Simulation summary

[PBEsol] In4Co [Ibam], on the lattice of Mg4Co (remark: doubtful): net moment = 0.07 μB/atom
[PBEsol] PtPdCo₆Si₄ [Pm]: net moment = 0.20 μB/atom
[HSE06] NbCo₂Ge [Fm3̄m]: net moment = 0.75 μB/atom
[rev-vdW-DF2] CrBi3Se6S2 [C2/m], on the lattice of CrSb3Se6S2: net moment = 0.12 μB/atom
[PBEsol] TmMg₃ [Pm3̄m], constrained to the TmIn₃ lattice: net moment = 0.31 μB/atom
[PBEsol] Ni₄AgCu [Amm2]: net moment = 0.30 μB/atom
[ωB97X] Cs2LiCrH6 [P-3m1], spins alternating (10-11) planes: net moment = 0.00 μB/atom
[optB88-vdW] La2ZnIrO6 [P21/c], at 7.5 GPa: net moment = 0.09 μB/atom
[LDA] SrYFe₂O₅ [P4/mmm]: net moment = 0.73 μB/atom
[PBEsol] ReCo2Ge [Fm-3m]: net moment = 0.69 μB/atom
[TPSS] Pt₃Co₅Pd₂ [P3m1]: net moment = 1.10 μB/atom
[rSCAN] MoFeIrGe [F4̄3m] (remark: not the ground state): net moment = 0.77 μB/atom
[rVV10] C₅H₁₀N₂NiO₈ [P1̄], at p = 2 GPa: net moment = 0.08 μB/atom
[HSE06] GdCu2 [Imma]: net moment = 2.49 μB/atom
[WC] RhMn [Pm3̄m]: net moment = 2.04 μB/atom
[PBEsol] Cd₂FeHgTe₄ [Pmm2], under uniaxial strain of +2.25% in the [010] direction: net moment = 0.00 μB/atom